Computed values

r2SCAN+rVV10 run on (111) surface of iridium with 25% of its fcc hollows occupied by oxygen in a 2×2 superstructure, Br atom (bonded to H, and to Ir of the surface; donating an H bond to O) of intact adsorbed HBr, coverage 0.98 per nm² (remark: at best metastable, as a reacted form is lower) finished: bond length Br-H = 1.46 Å, bond length Br-Ir (to the surface) = 2.62 Å, hydrogen-bond length from H to its acceptor (donated to O) = 1.93 Å, height above the adsorbate-free surface's top heavy atom = 1.4 Å